r²SCAN gives SmScFe2Si2 in P4/nmm an elastic shear modulus of 53 GPa and a Young's modulus E of 133 GPa.

r²SCAN gives FePd (iron palladium) in I4₁/amd a total magnetic moment per atom of 1.76 Bohr magnetons per atom. Experiment gives FePd (disordered fcc, Fm-3m) a saturation moment per atom of 1.5 μB (298 K, atomically disordered).

r²SCAN+rVV10 gives MgZrTe₃ in Fddd a ΔHf of -0.97 eV atom⁻¹.

r²SCAN gives RaMn₂N₂ in I4̄m2 a volume per atom of 16.2 Å^3/atom.